Computed values

[r²SCAN] Al₉Pt₄Y₁₁ [Cmmm, No. 65]: average QTAIM atomic volume of Y = 16.7 Å3, average QTAIM atomic volume of Pt = 29.6 Å3, average QTAIM atomic volume of Al = 26.8 Å3
[r2SCAN+rVV10] YBaSe₂ [R3m, No. 160]: average QTAIM atomic volume of Ba = 29.2 Å3, average QTAIM atomic volume of Y = 16.1 Å3, average QTAIM atomic volume of Se = 35.0 Å3